First-principles data

Calculations on a Fe–C defect pair (Fe<sub>Ga</sub>–C<sub>O</sub>) in monoclinic gallium(III) oxide (charge +3, spin 2, on the Ga site with 6 O at a mean 2.00 Å and the O site with 3 Ga at a mean 1.87 Å, about Cs symmetry, nucleus: Ga with 5 O at 1.88 to 2.03 Å, 3.52 Å from the atom with the most spin, mean of 2 alike) with HSE06 (remark: the isotropic part lacks core polarization) yield an isotropic ⁶⁹Ga hyperfine coupling a of 7.56 MHz and an axial ⁶⁹Ga hyperfine coupling b (A∥ = a + 2b) of 0.67 MHz.
With HSE06, we obtain for a Be–P defect pair (Be<sub>i</sub>–P<sub>N</sub>) in wurtzite gallium nitride (charge +1, spin 1/2, about Cs symmetry, nucleus: Ga with 4 N at 1.93 to 2.02 Å, 3.74 Å from the atom with the most spin, mean of 2 alike) (remark: this charge is never the stable one; the isotropic part lacks core polarization) an isotropic ⁶⁹Ga hyperfine coupling a of 59.7 MHz and an axial ⁶⁹Ga hyperfine coupling b (A∥ = a + 2b) of 2.38 MHz.